Simulation summary

bare β-Si3N4 (0001) surface, surface Si atom (bonded to 3 N, and to N of the adsorbate; 0.2 Å below the adsorbate-free surface's top heavy atom; one of 2 alike) beside the adsorbed product of the step Hf(NEtMe)4 → Hf(NEtMe)3* + NEtMe*, adsorbed at an areal density of 0.67/nm²
functional: r²SCAN on r²SCAN+rVV10 geometries
remark: the surface is metastable, as it has a lower form; the product may have lower forms
Bader charge of Si (ground state): 3.00 e
Bader charge of Si (with the core hole, counting its charge): 2.82 e
range of the initial-state Si 2p3/2 shifts over the like atoms (highest less lowest): 0.32 eV

H–Si(100)(2×1) with one Si–H bond per dimer atom, surface Si atom (bonded to H and 2 Si, and to Ga of the adsorbate; 0.1 Å above the adsorbate-free surface's top heavy atom) beside reacted GaCl3 (inserted into a surface Si-Si bond), adsorbed at an areal density of 0.85/nm²
functional: r²SCAN on r²SCAN+rVV10 geometries
remark: other products may be lower
Bader charge of Si (ground state): 0.51 e
Bader charge of Si (with the core hole, counting its charge): -0.56 e

hydroxylated α-cristobalite SiO2(101) (single silanols, 4.9 OH/nm²), Si atom (in Cl4H2NSi2; bonded to N, Cl and Si, and to O of the surface) of the adsorbed product of the step O-Si(SiCl3)Cl2* + NH3 → O-Si(SiCl3)Cl(NH2)* + HCl (earlier: Si2Cl6 binds at O-H and loses Cl as HCl; SiCl3 = trichlorosilyl), adsorbed at an areal density of 0.61/nm²
functional: r²SCAN on r²SCAN+rVV10 geometries
remark: the product may have lower forms
Bader charge of Si (ground state): 2.53 e
Bader charge of Si (with the core hole, counting its charge): 1.88 e
adsorbate's gain of Bader electrons with the core hole (which overstates the charge transfer): 0.21

clean NiSi(010) surface (indexed in Pnma with b as the shortest axis), surface Si atom (bonded to 4 Ni and Si, and to B of the adsorbate; 0.1 Å above the adsorbate-free surface's top heavy atom) beside reacted B2H6 (split into B2H5 (on Ni and Si) and H (on Si)), adsorbed at an areal density of 0.89/nm²
functional: r²SCAN on r²SCAN+rVV10 geometries
remark: the thin slab distorts; the surface is metastable, as it has a lower form; other products may be lower
Bader charge of Si (ground state): 0.71 e
Bader charge of Si (with the core hole, counting its charge): -0.48 e

4H-SiC [P63mc], B–B complex (B_{Si}–B_{Si}), 4H, q = 0, Si site (4 × C at 1.89–1.90 Å)
functional: r2SCAN
Bader charge of Si (one atom 3.2 Å from the defect's centre): 2.73 e
Bader charge of Si (one atom 3.4 Å from the defect's centre): 2.73 e
Bader charge of C (one atom 3.5 Å from the defect's centre): -2.24 e
Bader charge of Si (one atom 3.8 Å from the defect's centre): 2.70 e
Bader charge of Si (one atom 3.9 Å from the defect's centre): 2.72 e
Bader charge of C (one atom 3.9 Å from the defect's centre): -2.71 e

clean Si-Co-Si trilayer-terminated CoSi2(111), surface Si atom (bonded to H, 3 Co and 2 Si; level with the adsorbate-free surface's top heavy atom) beside reacted SiH4 (split into SiH3 (on Co) and H (on Co and Si)), adsorbed at an areal density of 0.91/nm²
functional: r²SCAN on r²SCAN+rVV10 geometries
remark: other products may be lower
Bader charge of Si (ground state): 0.88 e
Bader charge of Si (with the core hole, counting its charge): -0.19 e